First-principles data

r2SCAN ΔSCF on r2SCAN+rVV10 geometries gives a surface O atom (bonded to Si, and to Si of the adsorbate; 0.1 Å below the adsorbate-free surface's top heavy atom) beside the adsorbed product of the step O-H* + SiMe3(NMe2) → O-SiMe3* + HNMe2 on dehydrated amorphous SiO2 surface exposing strained silicon atoms and bearing 1.4 free OH groups per square nanometer (at a coverage of 0.69/nm²) (remark: its lab check passed, but had no case like this; one small patch, and a learned potential made the glass; the surface is metastable, as it has a lower form; the product may have lower forms) a BE(O 1s) relative to E_vac of the surface prior to adsorption (single-line experimental calibration) of 537.38 eV, an O 1s core-level shift with respect to the substrate line of -0.78 eV, an initial-state term of ΔE_B(O 1s) relative to the substrate line of -0.76 eV and an O 1s XPS shift due to final-state effects, measured from the substrate's own peak of -0.02 eV.
r2SCAN ΔSCF on r2SCAN+rVV10 geometries predicts that a surface O atom (bonded to H and 3 Hf; 3.2 Å below the adsorbate-free surface's top heavy atom) beside reacted HI (split into I (on Hf) and H (on O)) on amorphous HfO2 with a surface OH density of 6.7 nm⁻² (at a coverage of 0.84/nm²) (remark: its lab check passed, but had no case like this; one small patch, and a learned potential made the glass; other products may be lower) has a BE(O 1s) relative to E_vac of the surface prior to adsorption (single-line experimental calibration) of 536.69 eV, an O 1s core-level shift with respect to the substrate line of 2.34 eV, an initial-state term of ΔE_B(O 1s) relative to the substrate line of 1.43 eV and an O 1s XPS shift due to final-state effects, measured from the substrate's own peak of 0.91 eV.